| Formula | Symmetry | System | Method | Remark | Surface energy [J/m²] |
|---|---|---|---|---|---|
| Al5GaP6 | P31m | (11-20) facet | r2SCAN+rVV10 | - | 1.02 |
| Ba2Ca2Fe5LaO13 | Ima2 | (010) facet | r2SCAN+U | - | 1.23 |
| Ge4PtRh3 | Pm | (10-1) facet | DFT (r2SCAN) | - | 1.62 |
| Ni7Pt4Te | Immm | (001) facet | DFT (r2SCAN) | - | 0.11 |
| Ac3Pb4 | Cmcm | (001) surface | r2SCAN+rVV10 | - | 0.79 |
| N4Sc5 | R-3m | (0001) facet | DFT (r2SCAN) | - | 1.71 |
| I6Mg2Sn | P-31m | (2-1-12) facet | r2SCAN+rVV10 | - | 0.19 |
| Na3Ge5SbO14 | P321 | (11-21) surface | DFT (r2SCAN) | may be polar | 1.20 |
| Ge2I24Mn13 | P-3 | (10-10) facet | r2SCAN+U+rVV10 | - | 0.26 |
| Ca2Rh3Si | R-3m | (20-25) surface | DFT (r2SCAN) | - | 1.35 |
| KScSe2 | R-3m | (10-17) facet | DFT (r2SCAN) | - | 0.41 |
| P3Sc4 | I-43d | (100) facet | DFT (r2SCAN) | - | 1.30 |
| In2S3 | I41/amd | (001) surface | DFT (r2SCAN) | - | 0.25 |
| FeGe2Ti | Pbam | (110) facet | DFT (r2SCAN) | - | 1.34 |
| Hf3Ti3N5 | Cm | (10-1) surface | DFT (r2SCAN) | - | 1.64 |
| L12 GeNi3 | - | (110) facet | DFT (r2SCAN) | - | 2.15 |
| CuSe4Tl2V | Fddd | (012) facet | r2SCAN+rVV10 | - | 0.27 |
| Br18Cs6NaPb5 | P-1 | (011) facet | r2SCAN+rVV10 | - | 0.24 |
| CaGaTbTe4 | Pnma | (111) facet | r2SCAN+rVV10 | - | 0.53 |
| FInRa2Sb2 | P42/mcm | (211) facet | DFT (r2SCAN) | - | 0.44 |
| GaGe3Pt2 | Pn-3m | (211) facet | DFT (r2SCAN) | - | 1.01 |
| O4PtZn2 | Cm | (010) facet | r2SCAN+rVV10 | - | 2.09 |
| Mg2Sn7Te10 | P-3m1 | (0001) surface | DFT (r2SCAN) | - | 0.11 |
| Ca8O7(O2) | Immm | (001) surface | r2SCAN+rVV10 | - | 1.82 |